Calculated properties

## sodium manganese oxide (NaMnO2) in No. 13
WC results
calculated E_g: 1.34 eV